Calculated properties

compound & space group & method & ΔH$_{f}$ [eV/atom] \\
\hline
Mn5GeBr12 & C2/m & r2SCAN+U+rVV10 & -1.14 \\
rhombohedral intermetallic Sc$_{4}$Rh$_{2}$Ir & R$\bar{3}$m & DFT-r2SCAN & -0.91 \\
tetragonal potassium lithium beryllium sulfide (KLiBeS$_{2}$) & I$\bar{4}$m2 & DFT-r2SCAN & -1.33 \\
orthorhombic potassium sodium neptunium oxide (KNa$_{2}$NpO$_{4}$) & Fmmm & r2SCAN+U & -2.49 \\
orthorhombic calcium palladium copper silicide (CaPdCu$_{2}$Si) & Imm2 & DFT-r2SCAN & -0.40 \\
rhombohedral NiTeF$_{2}$ & R$\bar{3}$m & r2SCAN+U+rVV10 & -1.48 \\
cubic uranium ruthenium arsenide (U$_{4}$Ru$_{7}$As$_{6}$) & Im$\bar{3}$m & DFT-r2SCAN & -0.72 \\
triclinic CaV$_{4}$O$_{4}$(PO$_{4}$)$_{4}$ & P$\bar{1}$ & r2SCAN+U & -2.45 \\
Co2AsP & Pmn21 & DFT-r2SCAN & -0.33 \\
ZrTaGa2 & Pnma & DFT-r2SCAN & -0.47 \\
monoclinic sodium yttrium molybdenum fluoride (Na$_{2}$YMoF$_{8}$) & P2/m & r2SCAN+U & -3.40 \\
monoclinic Mn$_{3}$Sb(PO$_{4}$)$_{4}$ & Pm & r2SCAN+U & -2.23 \\
Zr2PtAu & P21/m & DFT-r2SCAN & -0.89 \\
Na3LiPu2O6 & C2/m & DFT-r2SCAN & -2.61 \\
Rb2GeBr5Cl & I4mm & r2SCAN+rVV10 & -1.33 \\
monoclinic FeGe$_{2}$ (iron digermanide) & C2/m & DFT-r2SCAN & 0.13 \\
tetragonal intermetallic Ti$_{5}$MoPt$_{2}$ & I4/mmm & DFT-r2SCAN & -0.60 \\
LaSn3Se6 & P21/m & r2SCAN+rVV10 & -0.87 \\
triclinic calcium silver copper chloride (CaAgCu$_{2}$Cl$_{6}$) & P$\bar{1}$ & r2SCAN+U & -1.28 \\
K3CeBi2S6 & No. 12 & r2SCAN+rVV10 & -1.35 \\
RbAg2AuSe2 & Pnnm & r2SCAN+rVV10 & -0.44 \\
orthorhombic francium lanthanum silver sulfide (FrLa$_{2}$AgS$_{4}$) & Cmcm & r2SCAN+rVV10 & -1.91 \\
rhombohedral francium americium selenide (FrAmSe$_{2}$) & R$\bar{3}$m & r2SCAN+rVV10 & -1.73 \\
TiPtZn & P63/mmc & DFT-r2SCAN & -0.75 \\
monoclinic Li$_{4}$Ge$_{9}$O$_{20}$ & C2 & DFT-r2SCAN & -1.90 \\
orthorhombic Co$_{2}$O$_{3}$F & Cmcm & r2SCAN+U & -1.17 \\
H14B12O12 & P21/c & r2SCAN+rVV10 & -1.13 \\
triclinic Nd$_{2}$MoO$_{4}$(SeO$_{3}$)$_{2}$ & P$\bar{1}$ & DFT-r2SCAN & -2.28 \\
Y2GaSiI2 & P3m1 & r2SCAN+rVV10 & -1.19 \\
rhombohedral intermetallic Sc$_{4}$Ir$_{2}$ZnGa & R$\bar{3}$m & DFT-r2SCAN & -0.83 \\
monoclinic silver tungsten oxide (AgWO$_{4}$) & P2/c & DFT-r2SCAN & -1.56 \\
tetragonal intermetallic La$_{2}$CoIn$_{8}$ & P4/mmm & DFT-r2SCAN & -0.43 \\